Calculations on NMe3 adsorbed on bare RuAl(110) (molecular adsorption, coverage 1.00 nm⁻²) with r²SCAN+rVV10 yield a deformation energy of the surface of 0.13 eV, a deformation energy of the adsorbate of 0.08 eV, an interaction energy of the deformed adsorbate and surface of -1.47 eV and a nonlocal dispersion term of the adsorption energy of -0.40 eV.

With r²SCAN+rVV10, we obtain for the band of the bend of OH bonded to two Hf (the 3rd highest in wavenumber of 3 such; 3 modes per cell) at the reacting site before the step O-H* + HfCl4 → O-HfCl3* + HCl on hydroxylated m-HfO2(001) with 7.6 bridging OH/nm² (cell area 1.1 nm²) (remark: such values missed their lab check in r2SCAN+rVV10; less sure, as it couples to atoms that were held) a harmonic wavenumber of the band's lowest mode of 622 cm-1, a harmonic wavenumber of the band's highest mode of 643 cm-1, a harmonic wavenumber (as seen by a field normal to the surface) of 634 cm-1 and a harmonic wavenumber (as seen by a field parallel to the surface) of 629 cm-1.

With PBEsol, we obtain for B_Mg in periclase (magnesium oxide) (neutral, off-center B, 1 unpaired electron) a distance from B to O (the 3 nearest O among the neighbors of B and of its starting site) of 1.54 Å, a stretching force constant between B and O (the 3 nearest O among the neighbors of B and of its starting site) of 6.7 eV/Å², a distance from B to O (the 4th to 6th nearest O among the neighbors of B and of its starting site) of 2.73 Å and a stretching force constant between B and O (the 4th to 6th nearest O among the neighbors of B and of its starting site) of 0.0 eV/Å².

With HSE06 on r²SCAN geometries, we obtain for a Ga atom (bonded to 5 O at 1.82 to 2.13 Å) in indium gallium oxide (amorphous, 1 In per 1 Ga) (undefected host, quenched structure no. 1) (remark: such values missed their lab check; a learned potential made the glass) a quadrupole coupling C_Q of ⁷¹Ga of 17.7 MHz.

Calculations on a Zn atom (bonded to 4 O; 2.62 Å from the defect) at interstitial H (charge -1; as a hydroxyl; nearest metals Ga at 2.4 Å, In at 2.4 Å, Zn at 2.6 Å, In at 2.8 Å and In at 3.1 Å) in amorphous In-Ga-Zn oxide (In:Ga:Zn = 10:1:1) with HSE06 on r²SCAN geometries (remark: such values missed their lab check; a learned potential made the glass; metals trap two of the electrons, and in HSE06 such forms are almost never as stable as charge +1; includes a lasting rearrangement of the glass) yield a quadrupole coupling C_Q of ⁶⁷Zn of 10.7 MHz.

Calculations on an O atom (bonded to 1 In and 2 Ga; 2.90 Å from the defect) at an O vacancy holding one H (charge +1; as H on metal; the missing O was bonded to 3 In and 1 Ga; nearest metals In at 2.2 Å, Ga at 2.3 Å, In at 2.3 Å, In at 2.7 Å and Ga at 3.6 Å) in amorphous InGaZnO4 with HSE06 on r²SCAN geometries (remark: such values missed their lab check; a learned potential made the glass) yield a quadrupole coupling C_Q of ¹⁷O of 5.43 MHz.

Calculations on the reaction SiH2Br* → SiHBr* + H* on Si-terminated TiSi(210) (axes b < c < a) with harmonic transition-state theory on rev-vdW-DF2 (remark: this method missed its lab check on barriers) yield a log10 of the forward rate constant in s⁻¹ (200 °C) of 9.8, a log10 of the forward rate constant in s⁻¹ (300 °C) of 10.4, a log10 of the forward rate constant in s⁻¹ (400 °C) of 10.8 and a log10 of the backward rate constant in s⁻¹ (300 °C, per site at unit coverages) of 10.8.

Calculations on the reaction RuEt(CO)2* + H2 → RuH(CO)2* + C2H6 (with further changes of bonds) on Si(100)-(2×1), with one H on each dimer atom, carrying the product of Si-H* + RuCpEt(CO)2 → Si-RuEt(CO)2* + CpH (1.18 nm² supercell) with HSE06-D3(BJ)//r²SCAN+rVV10 (remark: not checked against measurements; a lower path may exist) yield a transition-state energy (relative to the separated reactants) of -0.05 eV.

With r²SCAN on r²SCAN+rVV10 geometries, we obtain for a free-standing (112) film of 8 cation layers cut from tetragonal (P42/nmc) ZrO2 (indexed on a 3.6 × 3.6 × 5.2 Å cell, with 2 × (O replaced by 2 F) on each face per 37 Å² cell) (remark: not checked against measurements) a surface energy (mean of both faces, relative to the crystal and free HF and H2O at 0 K) of -0.7 J/m2, an energy relative to the bulk monoclinic (P21/c) phase and free HF and H2O at 0 K of -109.6 meV per cation, an energy of the crystal that it was cut from relative to the bulk monoclinic (P21/c) phase of 79.8 meV per cation, an energy change from the bare film (per O replaced by 2 F, taking up HF and giving off H2O, negative if favorable) of -2.733 eV and a magnitude of the difference between its faces' vacuum levels of 0.00 eV.

Calculations on the reaction N-H* + HfCp(NMe2)3 → N-Hf(C5H5)(NMe2)2* + HNMe2 (HfCp(NMe2)3 = (cyclopentadienyl)tris(dimethylamido)hafnium) at a full inhibitor layer of 2,2,6,6-tetramethyl-3,5-heptanedione (enol) (bound by Hthd + NH2* → C11H19O2* + NH3; 1.7 per nm²), less one molecule per cell, on amorphous Si3N4 with 4.3 NH2 and 4.3 NH per nm² (1.16 nm² cell, gas at 10 Pa) with transition-state theory on rev-vdW-DF2//r²SCAN+rVV10 (remark: not checked against measurements; its edge-sharing tetrahedra may be unusually reactive; one patch of a glass that a learned potential made; the reference layer relaxed to a lower form; the slab has a lower form; with estimated vibrations) yield a Arrhenius activation energy of the reaction from the adsorbed state (250 °C) of 1.04 eV, a log10 of the rate constant of the reaction from the adsorbed state in s⁻¹ (250 °C) of 0.4, a log10 of the reverse rate constant in s⁻¹ (250 °C) of 11.0 and a log10 of the reaction probability per collision (250 °C) of -11.8.

With ωB97M-V/SMD//B3LYP-D4, we obtain for the oxidation of the Si–H bond in the SiGe cluster model Si(GeH3)(SiH3)2–H by HO2⁻ in water (stepwise oxidation mechanism, 3 additional explicit waters, etchant concentration 1 mol/L) (remark: this method missed its lab check; probably too high, as this functional overestimates saddles with a long O-O bond) a Gibbs energy barrier at 25 °C (largest rise from the reactants or any minimum reached first) of 94.2 kJ/mol, a log10 of the Eyring rate per bond in s⁻¹ (25 °C, 1 mol/L of etchant) of -3.7 and a log10 of the second-order Eyring rate constant per bond in L mol⁻¹ s⁻¹ (25 °C, dilute limit) of -3.7.

With optB88-vdW//rev-vdW-DF2, we obtain for the ligand dissociation step Al(N(CH3)2)Br_ads → AlBr_ads + N(CH3)2_ads on the Al-terminated Al3Ti(110) slab (remark: this method puts whole depositions too far uphill) a reaction energy (each species adsorbed separately) of 0.46 eV.

Calculations on a Ga atom (neighbours O at 1.78, 1.81 and 1.81 Å; H at 1.88 Å; nearest metal In at 3.06 Å; 1.88 Å from the defect) at an O vacancy holding two H (charge +1; as H2; the missing O was bonded to 1 In and 2 Ga; nearest metals Ga at 1.9 Å, Ga at 2.2 Å, In at 2.4 Å, Ga at 3.3 Å and Ga at 3.6 Å) in amorphous In-Ga oxide (In:Ga = 1:5) with LAK on r²SCAN geometries (remark: a learned potential made the glass; this form is never the stable one in HSE06) yield a net s spin on the atom (in its PAW sphere) of 0.011 electrons, a net p spin on the atom (in its PAW sphere) of 0.027 electrons and a net d spin on the atom (in its PAW sphere) of 0.014 electrons.

With r²SCAN+rVV10, we obtain for the reaction HfCl4 → HfCl3* + Cl* at a full inhibitor layer of 2,2,6,6-tetramethyl-3,5-heptanedione (enol) (bound by Hthd → C11H19O2* + ½ H2; 1.3 per nm²), less one molecule per cell, on bare Cu(111) (1.48 nm² cell) a Bader charge of the reacting Cu atom at the transition state of 0.01 e, a Bader charge of the reacting Hf atom at the transition state of 2.18 e and a Bader charge of the reacting Cl atom at the transition state of -0.59 e.

With scalar-relativistic LDA, we obtain for an isolated pair of neutral Y and Sb atoms (lowest electronic state found, relative to the separate atoms) (remark: not checked against measurements) an interaction energy (1.3 Å apart) of 73.63 eV, an interaction energy (1.4 Å apart) of 49.71 eV, an interaction energy (1.5 Å apart) of 33.39 eV, an interaction energy (1.6 Å apart) of 21.95 eV, an interaction energy (1.8 Å apart) of 8.623 eV and an interaction energy (2 Å apart) of 1.712 eV.

Calculations on the aqueous cleavage of the Si-O bond of Si(OSiH3)2(CH3)-OSiH3 (a cluster model of a low-k organosilicate) by H2PO4⁻ (3 further explicit waters, etchant at 1 mol/L, associative path) with ωB97M-V/SMD//B3LYP-D4 (remark: this method missed its lab check) yield a Gibbs energy barrier at 25 °C (largest rise from the reactants or any minimum reached first) of 76.2 kJ/mol, a log10 of the Eyring rate per bond in s⁻¹ (25 °C, 1 mol/L of etchant) of -0.5 and a log10 of the second-order Eyring rate constant per bond in L mol⁻¹ s⁻¹ (25 °C, dilute limit) of -0.5.

Calculations on the aqueous [MoCl2(OH)2(H2O)2]⁻ ion (octahedral quartet, three unpaired electrons) with ωB97M-V/SMD//B3LYP-D4 with no outer waters yield a lowest Wiberg bond order from Mo to Cl of 0.45, a highest Wiberg bond order from Mo to Cl of 0.55, a lowest Wiberg bond order from Mo to hydroxide of 0.57, a highest Wiberg bond order from Mo to hydroxide of 0.61, a lowest Wiberg bond order from Mo to water of 0.24 and a highest Wiberg bond order from Mo to water of 0.26.

With rev-vdW-DF2, we obtain for the sublimation 1/2 W2(O2CCF3)4(s) → WC4F6O4(g) (molecules joined by long bonds, space group P-1, 1 formula unit per primitive cell, hypothetical packing copied from the Mo analogue) (remark: this method missed its lab check on differences between like compounds) a change in zero-point energy on sublimation of -8.1 kJ/mol.

With ωB97M-V//ωB97X-D3(BJ), we obtain for the reaction CoH2(g) + e⁻ → CoH⁺(g) + H⁻(g) + e⁻ (remark: not checked against measurements) a thermochemical threshold energy at 0 K of 9.66 eV.

With HSE06, we obtain for hydrogen interstitial near the interface between monoclinic HfO2(001) and amorphous SiO2 (2.3 Å deep in monoclinic HfO2 as measured from interface 2, binding 1 O when charged +1 and 2 Hf when charged -1) (remark: one site in one model; its depth differs with its charge) a net spin moment (charge state +1) of 0.00 μB, a length of the H atom's shortest bond, to O (charge state +1) of 0.981 Å and an intrinsic atomic orbital (IAO) charge of the H atom (charge state +1) of 0.40 e.

Calculations on the reaction Ru(C2H5)Cp(CO)2* + H* → RuCp(CO)2* + C2H6* on Ru(0001) precovered with 10.1 H per nm² (surface cell area 1.59 nm²) with r²SCAN+rVV10//rev-vdW-DF2 (remark: the same calculation in rev-vdW-DF2 missed its lab check on clean surfaces' barriers; the barrier may be too high, as the path starts above the reactants' lowest state; the search may have missed a lower arrangement of the layer; the clean surface's cell may differ in width) yield an energy of the transition state less that on the clean surface, both relative to the gas of 0.43 eV.

With DD-RSH-CAM, we obtain for Y_Ta in ferroelectric lithium tantalate (space group R3c, rhombohedral) a distance from the Y atom to its nearest neighbour, O (charge -1) of 2.13 Å, a displacement of the Y atom from the lattice site (charge -1) of 0.11 Å, a distance from the Y atom to its nearest neighbour, O (charge -2) of 2.14 Å and a displacement of the Y atom from the lattice site (charge -2) of 0.01 Å.

With r²SCAN+rVV10 with HSE06 band edges, we obtain for Cl_Se in 2H-molybdenum diselenide (remark: not converged with the cell's size; such peaks were too low in GaN; this method missed its lab check on levels) an emission peak if radiative (hole capture at charge 0) of 0.94 eV.

Calculations on an S vacancy near the interface of amorphous HfO2 on monolayer WS2 (1.5 Å into the monolayer WS2 from interface 2, at a site bonded to 3 W) with HSE06+D3(BJ) (remark: one site in one model; one charge is only metastable; this method missed its lab check) yield a vertical level above valence band of monolayer WS2 (charge -1 to -2) of 2.40 eV, a relaxation energy after the vertical transition (charge -1 to -2) of 0.23 eV, a vertical level above valence band of monolayer WS2 (charge -2 to -1) of 1.93 eV, a relaxation energy after the vertical transition (charge -2 to -1) of 0.24 eV and a mass-weighted displacement ΔQ between the charge states (-1/-2) of 6.9 amu^½ Å.